First-principles data

Crystal & Symmetry & System & Theory & Result \\
\hline
Ni & Fm-3m & solute Ag on the (111) surface, unreconstructed, with the B step (close-packed, with a triangular microfacet), on the vicinal (332) surface with terraces 11.3 Å wide, one Ag per 7.3 Å of step, with Ag as an adatom on the terrace, in an fcc hollow & RPBE on rescaled PBEsol geometries & atomic magnetic moment of silver 0.0 μ_B \\
Zr & P63/mmc & Ag migration by the interstitial mechanism & r²SCAN & Ag magnetic moment in the lowest-energy configuration 0.0 μ_B; defect-induced volume change upon relaxation, lowest-energy state 20.4 Å^3; d$_{min}$(Ag-Zr) in the lowest-energy configuration 2.56 Å \\
Ti$_5$Si$_3$ & P6$_3$/mcm, hexagonal & Ag diffusion via vacancies, on the Ti sublattice, in a pair with one Ti vacancy & r²SCAN & μ(Ag) at the transition state 0.0 μ_B; transition-state relaxation volume 4.0 Å^3; d$_{min}$(Ag-Si) at the TS 2.52 Å; d$_{min}$(Ag-Ti) at the TS 2.80 Å \\
Ti$_2$N & P4$_2$/mnm, tetragonal & Ag$_{\mathrm{i}}$ & r²SCAN & atomic magnetic moment of silver 0.0 μ_B; relaxation volume 15.5 Å^3; d$_{min}$(Ag-Ti) 2.36 Å; d$_{min}$(Ag-N) 2.65 Å \\
TiSi$_2$ & Fddd, orthorhombic & Ag diffusing interstitially, lattice parameters a < b < c & r²SCAN & μ(Ag) at the transition state 0.0 μ_B; transition-state relaxation volume 26.9 Å^3; d$_{min}$(Ag-Si) at the TS 2.29 Å; d$_{min}$(Ag-Ti) at the TS 2.57 Å \\